First-principles data

According to r2SCAN, Reuss's bound at 300 K, β-YDS has a Reuss bulk modulus at 300 K by r2SCAN of 143.2 GPa. Experimentally, Y2Si2O7 (γ, P21/c) has a bulk modulus of 112 GPa (ceramic).
At the r2SCAN, Reuss's bound at 300 K level, MgNb2O4 [Pnnm] shows a Reuss bulk modulus at 300 K by r2SCAN of 166.4 GPa.
At the r2SCAN, Reuss's bound at 300 K level, yttrium niobium nitride (YNbN2) [R3m] shows a Reuss bulk modulus at 300 K by r2SCAN of 228.4 GPa.
According to r2SCAN, Reuss's bound at 300 K, ScSbO4 [I4_1md] has a Reuss bulk modulus at 300 K by r2SCAN of 184.2 GPa.
According to r2SCAN, Reuss's bound at 300 K, titanium vanadium oxide (TiVO3) [R3c] has a Reuss bulk modulus at 300 K by r2SCAN of 204.3 GPa.
At the r2SCAN, Reuss's bound at 300 K level, the Ni-Zn compound NiZn2 [Immm] shows a Reuss bulk modulus at 300 K by r2SCAN of 130.9 GPa.
According to r2SCAN, Reuss's bound at 300 K, the La-Ni-Os compound La2NiOs3 [R-3m] has a Reuss bulk modulus at 300 K by r2SCAN of 156.8 GPa.
At the r2SCAN, Reuss's bound at 300 K level, the Nb-V-Ni compound Nb3VNi2 [Fmm2] shows a Reuss bulk modulus at 300 K by r2SCAN of 178.7 GPa.
At the r2SCAN, Reuss's bound at 300 K level, the Ni-Cd compound NiCd [Fd-3m] shows a Reuss bulk modulus at 300 K by r2SCAN of 98.1 GPa.
According to r2SCAN, Reuss's bound at 300 K, Sc2PS [R-3m] has a Reuss bulk modulus at 300 K by r2SCAN of 96.8 GPa.
At the r2SCAN, Reuss's bound at 300 K level, Mg4B6O13 [I-43m] shows a Reuss bulk modulus at 300 K by r2SCAN of 176.2 GPa.
According to r2SCAN, Reuss's bound at 300 K, LaSbSiO6 [P-6c2] has a Reuss bulk modulus at 300 K by r2SCAN of 156.2 GPa.